Simulation summary

r²SCAN+rVV10 run on wurtzite ZnO with Mg on 25% of the cation sites, with the dopants filling whole columns along c, stress-free, Zn36Mg12O48 cell, uniform polarization reversal through the layered hexagonal structure (remark: this method missed its lab check; real films switch at far lower fields) finished: intrinsic coercive field from the path's steepest slope (forward) = 14.6 MV/cm, intrinsic coercive field from the path's steepest slope (backward) = 14.6 MV/cm
DD-PBE0 on HSE06 geometries run on 4H-carborundum (P6₃mc, #186), Mg–H defect pair (Mg_Si–Hᵢ), 4H polytype, charge 0, spin 1/2, on the quasi-cubic site of Si, about C1 symmetry, nucleus: Mg with 1 H at 1.75 Å and 5 C at 2.00 to 2.60 Å, part of the defect, 2.07 Å from the atom with the most spin finished: net spin on the atom (in its Voronoi cell) = 0.047 electrons
PBEsol + Boltzmann transport with a constant relaxation time run on NiAsSe (P2₁3, #198), r2SCAN-relaxed structure (remark: the same calculation in r2SCAN missed its lab check on Hall coefficients for a constant mean free path; the mean Hall coefficient's sign depends on the scattering that is assumed) finished: ordinary weak-field Hall coefficient at 295 K (negative if electron-like) = -1.74 ×10⁻¹⁰ m³/C
HSE06 run on aluminium nitride (AlN), vacancy–vacancy defect pair (VAl–VN), charge -1, spin 1/2, about Cs symmetry, nucleus: N with 4 Al at 1.85 to 1.91 Å, 1.85 Å from the atom with the most spin, mean of 2 alike, the higher in isotropic coupling's size of 2 such finished: principal ¹⁴N hyperfine value (smallest in size) = 5.64 MHz, principal ¹⁴N hyperfine value (middle in size) = 5.68 MHz, principal ¹⁴N hyperfine value (largest in size) = 11.0 MHz, core-polarization part of the isotropic ¹⁴N hyperfine coupling = -1.55 MHz